Calculated properties

the reaction CH3N(CH2)CH2CH2N(CH3)CH3* → CH3N(CH3)CH2CH2NCH3* + CH2* on Ni/Si-terminated NiSi(111)
functional: harmonic transition-state theory on rev-vdW-DF2
remark: this method missed its lab check on barriers
decadic logarithm of the forward rate coefficient in s⁻¹ at 200 °C: 5.6
decadic logarithm of the forward rate coefficient in s⁻¹ at 300 °C: 7.0
decadic logarithm of the forward rate coefficient in s⁻¹ at 400 °C: 8.0
log10 of the reverse rate constant in s⁻¹ at 300 °C, per site at unit coverages: -2.5